{"formula": "RbCaCO3F", "sg": "P-6m2", "xc": "r2SCAN+D3(BJ)", "remark": "doubtful", "orientationally averaged effective hole mass (harmonic average) [m0]": 1.583}
{"formula": "SrCa2Se3", "sg": "P-3m1", "xc": "DFT (LDA)", "stiffness matrix element C13 [GPa]": 37.67, "stiffness matrix element C33 [GPa]": 90.16, "stiffness matrix element C44 [GPa]": 45.17, "Poisson's ratio ν_H in the Hill approximation": 0.237, "polycrystalline P-wave velocity [km s⁻¹]": 4.839, "S-wave velocity of the polycrystalline material [km s⁻¹]": 2.841}
{"formula": "Ge2As2Te5", "sg": "P-3m1", "xc": "rVV10", "remark": "without LO-TO splitting", "maximum zone-center phonon frequency (no LO-TO splitting) [cm⁻¹]": 176}
{"formula": "Pt4Mg3In5", "sg": "P-43m", "xc": "DFT-PBEsol", "bulk modulus K [GPa]": 96}
{"formula": "SiGe", "sg": "P63mc", "xc": "GFN1-xTB (tight binding)", "volume per atom [A^3/atom]": 23}
{"formula": "ZrPt3B", "sg": "Pm-3m", "xc": "optB88-vdW", "volume per atom [A^3/atom]": 16}
{"formula": "ordered MnIn0.5Al0.5", "sg": "P4/mmm", "xc": "DFT-r2SCAN", "remark": "doubtful", "modulus of rigidity (Hill average) [GPa]": 49.78, "modulus of elasticity (Hill average) [GPa]": 122.7, "stiffness matrix element C11 [GPa]": 146.7, "stiffness matrix element C12 [GPa]": 34.83, "stiffness matrix element C13 [GPa]": 54.22, "stiffness matrix element C33 [GPa]": 110.4}
{"formula": "chalcopyrite-type zinc germanium phosphide", "case": "under +3.38% shear between [100] and [001]", "xc": "DFT-r2SCAN", "mean distance to the closest neighbouring atom [Å]": 2.332, "smallest first-neighbour distance of zinc [Å]": 2.349, "first-shell Zn bond distance (max.) [Å]": 2.372}
{"formula": "BaAg2Al", "sg": "R-3m", "xc": "AM05", "density of states within about 0.2 eV of the Fermi energy [states/eV per atom]": 0.562, "mean Fermi speed [10⁵ m/s]": 5.663}
{"formula": "ordered Cd0.25Hg0.75S", "sg": "R3m", "case": "under 0.5 GPa", "xc": "HSE12", "calculated energy gap [eV]": 1.0}
{"formula": "Ni4In5Sn3", "sg": "P-43m", "xc": "SOGGA", "ΔE_f [eV per atom]": -0.2}
{"formula": "FePtNi2", "sg": "P4/mmm", "xc": "RPA@PBEsol", "remark": "doubtful: it includes the strain energy of another functional's geometry", "ΔE_f [eV per atom]": -0.2}
{"formula": "CoPt4Ni", "sg": "P4/mmm", "case": "[100] axis strained by +2.25%, remaining dimensions unchanged", "xc": "HISS", "density of states within about 0.2 eV of the Fermi energy [states/eV per atom]": 0.319, "degree of spin polarisation around E_F [%]": -13.35, "largest on-site spin moment [μB]": 2.527, "energy difference ΔE with respect to the unstrained lattice [meV atom⁻¹]": 8.618, "uniaxial stress (+ tensile, − compressive) [GPa]": 8.416}
{"formula": "LaCuO3", "sg": "R-3c", "xc": "DFT-PBEsol", "electron-phonon resistivity at 300 K [μΩ cm]": 26}
{"formula": "HfSnS2Se2", "sg": "C2/m", "xc": "rev-vdW-DF2", "remark": "doubtful: it includes the strain energy of another functional's geometry", "ΔE_f [eV per atom]": -0.9}
{"formula": "Li2Ag2TiSe4", "sg": "C222", "xc": "r2SCAN+rVV10", "m_e* [m0]": 1.39}